Calculated properties

At the DFT-r2SCAN level, the Al0.7Y0.3O1.5/3C-SiC heterojunction (remark: a learned potential made the glass; this method failed its lab check) shows a density ρ of the insulating film of 3.710 g/cc and an optical permittivity of the dielectric of 3.046.
At the DFT-r2SCAN level, amorphous Ti0.7Y0.3O1.85 on 4H-SiC (remark: a learned potential made the glass) shows a density ρ of the insulating film of 3.979 g/cc and an optical permittivity of the dielectric of 4.417.
According to DFT-r2SCAN, the Al0.8Sc0.2O1.5/GaAs heterojunction (remark: a learned potential made the glass; this method failed its lab check) has a density ρ of the insulating film of 3.161 g/cc and an optical permittivity of the dielectric of 3.013.
At the DFT-r2SCAN level, amorphous TiO2 on InAs (remark: a learned potential made the glass; this method failed its lab check) shows a density ρ of the insulating film of 3.211 g/cc and an optical permittivity of the dielectric of 4.547.
At the DFT-r2SCAN level, the Al0.8La0.2O1.5/monolayer WSe2 heterojunction (remark: a learned potential made the glass; this method failed its lab check) shows a density ρ of the insulating film of 3.713 g/cc and an optical permittivity of the dielectric of 2.930.
At the DFT-r2SCAN level, amorphous Ti0.7Hf0.3O2 on InSb (remark: a learned potential made the glass; this method failed its lab check) shows a density ρ of the insulating film of 4.977 g/cc and an optical permittivity of the dielectric of 4.516.
According to DFT-r2SCAN, amorphous Al0.7Si0.3O1.65 on 4H-SiC (remark: a learned potential made the glass) has a density ρ of the insulating film of 2.523 g/cc and an optical permittivity of the dielectric of 2.377.
At the DFT-r2SCAN level, the Nb2Sr2O7/Si heterojunction (remark: a learned potential made the glass; this method failed its lab check) shows a density ρ of the insulating film of 4.183 g/cc and an optical permittivity of the dielectric of 3.302.
According to DFT-r2SCAN, the Al2O3/AlGaAs2 heterojunction (remark: a learned potential made the glass; this method failed its lab check) has a density ρ of the insulating film of 3.015 g/cc and an optical permittivity of the dielectric of 2.713.
At the DFT-r2SCAN level, the Ti0.8Sc0.2O1.9/4H-SiC heterojunction (remark: a learned potential made the glass) shows a density ρ of the insulating film of 3.449 g/cc and an optical permittivity of the dielectric of 4.668.
According to DFT-r2SCAN, amorphous Sc0.8Si0.2O1.6 on Si (remark: a learned potential made the glass; this method failed its lab check) has a density ρ of the insulating film of 3.435 g/cc and an optical permittivity of the dielectric of 3.733.
According to DFT-r2SCAN, amorphous Al0.8Si0.2O1.6 on Si (remark: a learned potential made the glass; this method failed its lab check) has a density ρ of the insulating film of 2.727 g/cc and an optical permittivity of the dielectric of 2.516.
At the DFT-r2SCAN level, the Al0.7Y0.3O1.5/SiGe heterojunction (remark: a learned potential made the glass; this method failed its lab check) shows a density ρ of the insulating film of 3.710 g/cc and an optical permittivity of the dielectric of 3.046.
At the DFT-r2SCAN level, the Sc0.7Ge0.3O1.65/GaN heterojunction (remark: a learned potential made the glass) shows a density ρ of the insulating film of 3.857 g/cc and an optical permittivity of the dielectric of 3.718.
At the DFT-r2SCAN level, amorphous Ti1O1.22N0.52 on Ge (remark: a learned potential made the glass; this method failed its lab check) shows a density ρ of the insulating film of 3.604 g/cc and an optical permittivity of the dielectric of 6.176.
According to DFT-r2SCAN, the Sr0.8B0.2O1.1/GaN heterojunction (remark: a learned potential made the glass) has a density ρ of the insulating film of 4.084 g/cc and an optical permittivity of the dielectric of 3.065.